Simulation summary

[r2SCAN+rVV10] Bi9Te13 (Cm): formation energy per atom = -0.18 eV/atom
[r2SCAN meta-GGA] AgIrPr2 (P21/m, #11), without spin polarization: formation energy per atom = -0.52 eV/atom
[r2SCAN+rVV10] CeO4Th (P63mc, #186): formation energy per atom = -3.96 eV/atom
[r2SCAN meta-GGA] Co5Ru3Sn11Te13 (P-1, #2): formation energy per atom = -0.23 eV/atom
[r2SCAN meta-GGA] Mg9MnO10 (Cmmm, #65): formation energy per atom = -2.85 eV/atom
[r2SCAN+U] Cs2FeAlO4 (F-43m): formation energy per atom = -2.27 eV/atom
[r2SCAN+rVV10] CO2 (Cmce): formation energy per atom = -1.38 eV/atom
[HSE06 hybrid DFT] orthorhombic CaVO3 (Pnma): formation energy per atom = -2.90 eV/atom
[r2SCAN+rVV10] Ba5Sc2NbO9Br2 (P4mm): formation energy per atom = -3.22 eV/atom
[r2SCAN+U] Mn2InTaO6 (R3): formation energy per atom = -2.43 eV/atom
[r2SCAN+rVV10] Hf2N5RbZr2 (R-3m, #166): formation energy per atom = -1.78 eV/atom
[r2SCAN+rVV10] Bi2Rh (I4/mmm, #139): formation energy per atom = -0.12 eV/atom
[r2SCAN meta-GGA] AlNbN2 (P63mc): formation energy per atom = -1.24 eV/atom
[r2SCAN meta-GGA] CsO5Ti3 (Cmcm, #63): formation energy per atom = -2.86 eV/atom
[r2SCAN meta-GGA] CHf2O (Fd-3m, #227): formation energy per atom = -1.92 eV/atom
[r2SCAN meta-GGA] Ag6F36Ta5Te (Pm, #6): formation energy per atom = -2.80 eV/atom
[r2SCAN meta-GGA] BOTi2 (Pmmm, #47): formation energy per atom = -1.82 eV/atom
[r2SCAN meta-GGA] Ni2Si2Zr (I4/mmm, #139): formation energy per atom = -0.84 eV/atom
[r2SCAN meta-GGA] GaSiAs (Imm2): formation energy per atom = -0.28 eV/atom
[r2SCAN+rVV10] Na11CuSi12O12N12 (P1): formation energy per atom = -1.89 eV/atom
[r2SCAN meta-GGA] B2GeOs4ReTa2 (P4/mbm, #127): formation energy per atom = -0.38 eV/atom
[DFT-LDA] C2HfNb2 (R-3m, #166): formation energy per atom = -0.73 eV/atom
[r2SCAN meta-GGA] KSn2Ge3 (C2/m): formation energy per atom = -0.05 eV/atom
[r2SCAN meta-GGA] GeTh (P63/mmc, #194): formation energy per atom = -0.62 eV/atom